First-principles data

MgBeSe2 (space group P3m1) by r2SCAN → formation enthalpy -1.10 eV per atom
AlPtCr (space group P6₃/mmc, hexagonal) by r2SCAN (remark: not the ground state) → formation enthalpy -0.65 eV per atom
GaSb3P3As (space group Pm) by PET-OMat-S (machine-learned potential) → formation enthalpy 0.05 eV per atom
Ni₆N (space group P3̄1m, trigonal) by TM (remark: doubtful: it includes the strain energy of another functional's geometry) → formation enthalpy 0.05 eV per atom
FeLuSi (space group I4/mmm, tetragonal) by r2SCAN (remark: doubtful: it relaxed to a cell whose proportions differ from the given one's by over 8%) → formation enthalpy -0.54 eV per atom
Au2CdSiS2Se2 (space group C2) by PBEsol → formation enthalpy -0.26 eV per atom
Pt₂NiCu (space group P1̄, triclinic) by r2SCAN (remark: doubtful) → formation enthalpy -0.10 eV per atom
GaAgS₂ (space group P3m1, trigonal) by PBEsol → formation enthalpy -0.42 eV per atom; vs lab value: GaAgS2 (I-42d): formation enthalpy -302.8 kJ/mol (298 K, EMF)